DFT results

r²SCAN+rVV10 run on LiPa7P4S12 in P1 finished: crystal density = 6.35 g/cc, decomposition energy (negative if stable) = 100 meV per atom, cohesion energy = 5.77 eV per atom
r2SCAN run on elpasolite Cs2LiLaBr6 in Fm-3m finished: crystal density = 4.08 g/cc, decomposition energy (negative if stable) = 12 meV per atom, cohesion energy = 3.60 eV per atom [experiment: Cs2LiLaBr6 (elpasolite, Fm-3m): density = 4.2 g/cm³ (single crystal, Ce-doped)]
r²SCAN+rVV10 run on LiLaTi2O6 in R3 finished: crystal density = 4.97 g/cc, decomposition energy (negative if stable) = 57 meV per atom, cohesion energy = 6.64 eV per atom
r²SCAN+rVV10 run on Sr2SnSe3S in Ama2 finished: crystal density = 4.57 g/cc, decomposition energy (negative if stable) = -2 meV per atom, cohesion energy = 4.23 eV per atom
r²SCAN+rVV10 run on CsVO3 in Pbcm finished: crystal density = 4.13 g/cc, decomposition energy (negative if stable) = -22 meV per atom, cohesion energy = 5.44 eV per atom
r2SCAN run on ThIrSn in P-62m finished: crystal density = 13.24 g/cc, cohesion energy = 6.41 eV per atom, DOS(E_F) = 0.217 per eV per atom
r²SCAN+rVV10 run on La4In4TeI in P-6m2 finished: crystal density = 6.59 g/cc, cohesion energy = 4.19 eV per atom, DOS(E_F) = 0.38 per eV per atom
r2SCAN run on Ba4Pd5Si3 in R3 finished: crystal density = 6.27 g/cc, decomposition energy (negative if stable) = 78 meV per atom, cohesion energy = 4.24 eV per atom, DOS(E_F) = 0.65 per eV per atom
r2SCAN run on SiP2O7 in P21/c finished: crystal density = 3.56 g/cc, decomposition energy (negative if stable) = 63 meV per atom, cohesion energy = 5.58 eV per atom [experiment: density = 3.046 g/cm³ (AIII, monoclinic, single crystal, X-ray density, X-ray diffraction)]
r2SCAN run on Th3IrPt2Ga3 in P-62m finished: crystal density = 13.03 g/cc, decomposition energy (negative if stable) = -6 meV per atom, cohesion energy = 6.07 eV per atom, DOS(E_F) = 0.59 per eV per atom
r2SCAN run on RbBa2SbS5 in I4/mcm finished: crystal density = 3.92 g/cc, decomposition energy (negative if stable) = 91 meV per atom, cohesion energy = 3.88 eV per atom
r2SCAN run on DyWN2 in C2/m finished: crystal density = 10.30 g/cc, decomposition energy (negative if stable) = 486 meV per atom, DOS(E_F) = 0.06 per eV per atom
r2SCAN run on Sc2ON in Fd-3m finished: crystal density = 4.46 g/cc, decomposition energy (negative if stable) = -7 meV per atom, cohesion energy = 6.69 eV per atom, DOS(E_F) = 0.28 per eV per atom
r²SCAN+rVV10 run on KNaReH9 in P-62m finished: crystal density = 3.54 g/cc, decomposition energy (negative if stable) = 5 meV per atom, cohesion energy = 2.90 eV per atom
r2SCAN run on AgGaAl6 in R-3m finished: crystal density = 4.35 g/cc, decomposition energy (negative if stable) = 31 meV per atom, cohesion energy = 3.39 eV per atom, DOS(E_F) = 0.36 per eV per atom
r²SCAN+rVV10 run on NaSnP in P63mc finished: crystal density = 3.70 g/cc, decomposition energy (negative if stable) = 35 meV per atom, cohesion energy = 3.07 eV per atom